- Au$_{5}$Zn in #12: DFT-LDA cell volume per atom 16.0 Å³/atom
- KAcO in #129: r²SCAN cell volume per atom 44.0 Å³/atom